With LDA + Landauer transport, we obtain for Co in fcc Ir (at the Σ3 (111)[1-10] coherent twin STGB) (substituting for Ir, 1.3 solute atoms per nm²) (remark: the same calculation in r2SCAN missed its lab check on pure metals' clean boundaries; the functionals differ widely on the added resistance; what a magnetic solute adds depends strongly on the functional; may not be converged) a change in specific resistance relative to the clean grain boundary of 0.0305 fΩ m², an areal resistance of 0.127 fΩ m², a ⟨R⟩, average electron reflection probability of 19.6 % and an areal Landauer conductance of 1.546 ×10¹⁵ S/m².
With LAK + Landauer transport, we obtain for the Si-decorated Σ13(431)/[-111] STGB in bcc-W (substituting for W, 3.91 solute atoms per nm²) (remark: the same calculation in r2SCAN missed its lab check on pure metals' clean boundaries; the solute changed the boundary's structure; the functionals differ widely on the added resistance; may not be converged) a change in specific resistance relative to the clean grain boundary of -0.1 fΩ m², an areal resistance of 1.80 fΩ m², a ⟨R⟩, average electron reflection probability of 56.4 % and an areal Landauer conductance of 0.3133 ×10¹⁵ S/m².